DFT results

first intermediate in the aqueous oxidation of the Si-Si bond of SiH2(OH)-Si(SiH3)(GeH3)2 (a cluster model of SiGe) by H2O2, 3 further explicit waters, etchant at 1 mol/L, multistep oxidation; at this point: adduct by B3LYP-D4/C-PCM => Si-Si distance (bond to the leaving group) 2.392 Å
first transition state in the aqueous oxidation of the Si-Si bond of Si(SiH3)2(OH)-SiH3 (a cluster model of silicon) by peracetic acid, 3 further explicit waters, etchant at 1 mol/L, multistep oxidation; at this point: Si-O forms by B3LYP-D4/C-PCM => Si-Si distance (bond to the leaving group) 2.402 Å, magnitude of the imaginary frequency 57 cm-1, Si-O distance (forming bond) 2.205 Å, angle between the forming bond and the bond to the leaving group 173 degrees
the first intermediate in the aqueous cleavage of the Si-Si bond of Si(OH)F2-SiH3 (a cluster model of silicon) by F⁻, 3 further explicit waters, etchant at 1 mol/L, associative path; at this point: adduct by B3LYP-D4/C-PCM => Si-Si distance (bond to the leaving group) 2.348 Å
intermediate in the aqueous cleavage of the Si-Si bond of SiH2(SiH3)-SiH3 (a cluster model of silicon) by H2F3⁻, 3 further explicit waters, etchant at 1 mol/L, associative path; at this point: adduct by B3LYP-D4/C-PCM => Si-Si distance (bond to the leaving group) 2.346 Å, Si-F distance (new bond) 1.935 Å, angle between the new bond and the bond to the leaving group 90 degrees
intermediate in the aqueous oxidation of the Si-Si bond of SiH-Si across the dimer of a nine-atom cage cut from Si(100) and capped with H (a cluster model of silicon) by H2O2, 3 further explicit waters, etchant at 1 mol/L, multistep oxidation; at this point: with the bond whole by B3LYP-D4/C-PCM => Si-Si distance (bond to the leaving group) 2.379 Å
third intermediate in the aqueous cleavage of the Si-Si bond of SiH2(SiH3)-SiH3 (a cluster model of silicon) by water (helped by ethylenediamine), 3 further explicit waters, etchant at 1 mol/L, associative path; at this point: with the bond broken and a new group on the center by B3LYP-D4/C-PCM => Si-Si distance (bond to the leaving group) 6.218 Å, Si-O distance (new bond) 1.620 Å, angle between the new bond and the bond to the leaving group 14 degrees
second transition state in the aqueous cleavage of the Si-Si bond of Si(SiH3)(SnH3)(OH)-SiH3 (a cluster model of SiGeSn) by water, 3 further explicit waters, in pure water, direct path with no adduct; at this point: 2 H transfers by B3LYP-D4/C-PCM => Si-Si distance (bond to the leaving group) 3.669 Å, magnitude of the imaginary frequency 100 cm-1
the transition state in the aqueous cleavage of the Si-Si bond of Si(OH)3-SiH3 (a cluster model of silicon) by HCl, 3 further explicit waters, etchant at 1 mol/L, its parts already together, direct path with no adduct; at this point: Si-Cl forms, Si-Si breaks and 2 H transfers by B3LYP-D4/C-PCM => Si-Si distance (bond to the leaving group) 3.241 Å, magnitude of the imaginary frequency 128 cm-1, Si-Cl distance (forming bond) 2.101 Å, angle between the forming bond and the bond to the leaving group 179 degrees